Simulation summary

unsupported (011) nanosheet comprising 7 cationic layers of m-ZrO₂ (P21/c), adsorbate-free / r2SCAN+rVV10 (remark: not checked against measurements) / mean bond length in cation layer 1 (counted from the face with the higher vacuum level) 2.062 Å / mean bond length in cation layer 2 (counted from the face with the higher vacuum level) 2.125 Å / mean bond length in cation layer 3 (counted from the face with the higher vacuum level) 2.144 Å / mean bond length in cation layer 4 (counted from the face with the higher vacuum level) 2.146 Å / mean bond length in cation layer 5 (counted from the face with the higher vacuum level) 2.141 Å / mean bond length in cation layer 6 (counted from the face with the higher vacuum level) 2.138 Å
slab model of the orthorhombic Pca21 HfO₂ (110) surface (free-standing, 8 cation layers), polar along c, each face carrying 1 H₂O per 36 Å² surface cell / r2SCAN+rVV10 (remark: not checked against measurements) / mean bond length in cation layer 1 (counted from the surface, mean of both faces) 2.086 Å / mean bond length in cation layer 2 (counted from the surface, mean of both faces) 2.125 Å / mean bond length in cation layer 3 (counted from the surface, mean of both faces) 2.125 Å / mean bond length in cation layer 4 (counted from the surface, mean of both faces) 2.129 Å